First-principles data

| crystal | symmetry | case | theory | remark | Arrhenius activation energy at 300 °C of the net-transport (not tracer) diffusivity of Au [eV] | log10 of the net-transport (not tracer) diffusivity of Au in cm²/s at 100 °C | log10 of the net-transport (not tracer) diffusivity of Au in cm²/s at 300 °C | log10 of the net-transport (not tracer) diffusivity of Au in cm²/s at 400 °C | prefactor of the net-transport (not tracer) diffusivity of Au [cm²/s] | activation volume of the net-transport (not tracer) diffusivity of Au [atomic volumes] |
|---|---|---|---|---|---|---|---|---|---|---|
| AuAl2 | Fm-3m, cubic | 0.2 at.% excess Au | r2SCAN + transition-state theory with r2SCAN vibrations | this method missed its lab check on diffusion in compounds; a lower path may exist | 1.95 | -29.6 | -20.5 | -17.9 | 0.0004 | -0.05 |